Calculated properties

Within ωB97M-V//ωB97X-D3(BJ), gaseous GaCl2(hmds) (name: (bis(trimethylsilyl)amido)dichlorogallium) (remark: not checked against measurements) is found to have an ionization energy (adiabatic) of 8.44 eV, an AEA of 1.44 eV and a vertical detachment energy of the anion of 2.91 eV.

Within ωB97M-V//ωB97X-D3(BJ), gaseous Co(CO)(py) (name: carbonyl(pyridine)cobalt) (remark: not checked against measurements) is found to have an ionization energy (adiabatic) of 5.38 eV.

Within r2SCAN-D4//ωB97X-D3(BJ), gaseous NbCl4(OtBu) (name: (tert-butoxo)tetrachloroniobium) (remark: not checked against measurements; the ion is at best metastable) is found to have an ionization energy (adiabatic) of 9.22 eV.

Within B2GP-PLYP-D3(BJ)//ωB97X-D3(BJ), gaseous SbCl2(NHtBu) (name: (tert-butylamido)dichloroantimony) (remark: not checked against measurements; the ion is at best metastable) is found to have an ionization energy (adiabatic) of 8.38 eV.

gaseous TaF4(NiPr2) (name: (diisopropylamido)tetrafluorotantalum) was studied in r2SCAN-D4//ωB97X-D3(BJ) (remark: not checked against measurements; the ion is at best metastable), where its ionization energy (adiabatic) equals 8.16 eV.

gaseous Co(CF3)(CO)3 (name: tricarbonyl(trifluoromethyl)cobalt) was studied in PBE0-D3(BJ)//ωB97X-D3(BJ) (remark: not checked against measurements; a ground state's spin is unsure), where its ionization energy (adiabatic) equals 7.84 eV and its VEA equals 1.57 eV.

gaseous CrOF4 (name: tetrafluorooxochromium) was studied in CCSD(T)//ωB97X-D3(BJ) (remark: not checked against measurements; a large triples correction), where its first adiabatic ionization energy (cation relaxes to a rearranged structure) equals 13.56 eV, its VEA equals 4.97 eV, its AEA equals 5.36 eV and its vertical detachment energy of the anion equals 5.60 eV.

gaseous MoCl4(NMe2) (name: tetrachloro(dimethylamido)molybdenum) was studied in B2GP-PLYP-D3(BJ)//ωB97X-D3(BJ) (remark: not checked against measurements; spin-contaminated; the ion is at best metastable), where its ionization energy (adiabatic) equals 7.77 eV.